Computed values

| Formula | Space group | Functional | Theoretical density [g/cm^3] | DOS at EF [per eV per atom] |
|---|---|---|---|---|
| La2GaGe2 | Cmcm | DFT (LDA) | 6.98 | 0.84 |